Simulation summary

NbNi (space group P4/mmm, No. 123) | DFT (PBEsol) | bulk modulus: 210 GPa
Sc₂NiPtSb₂ (space group P4̄m2, No. 115) | DFT (r2SCAN) | bulk modulus: 117 GPa
NbAg3Au (space group Cm) | PET-OMat-S (machine-learned potential) | bulk modulus: 120 GPa
Al₃GaS₂Se₄ (space group Cm, No. 8) | DFT (PBEsol) | bulk modulus: 28 GPa
In2Al2NSb3 (space group Pmm2) | DFT (PBEsol) | bulk modulus: 56 GPa
Pt₄InSn₇ (space group P4̄3m, No. 215) | DFT (r2SCAN) | bulk modulus: 107 GPa
Hf₄SiC₂P (space group P6̄m2, No. 187) | DFT (PBEsol) | bulk modulus: 181 GPa
Li₂BaCaAs₂ (space group P3̄m1, No. 164) | optB88-vdW | bulk modulus: 43 GPa